Calculated properties

* plumboselite (O5Pb3Se) (Cmc2_1, No. 36), p-type transport: r²SCAN+SOC (S²σ/τ)_max at T = 300 K 8.9 ×10¹⁰ W/(m K² s), (S²σ/τ)_max at T = 600 K 18 ×10¹⁰ W/(m K² s), (S²σ/τ)_max at T = 900 K 23 ×10¹⁰ W/(m K² s)
* PbFCl-type lead fluoride iodide, conduction-band electrons: HSE06+SOC (S²σ/τ)_max at T = 300 K 8.4 ×10¹⁰ W/(m K² s), (S²σ/τ)_max at T = 600 K 24 ×10¹⁰ W/(m K² s), (S²σ/τ)_max at T = 900 K 38 ×10¹⁰ W/(m K² s)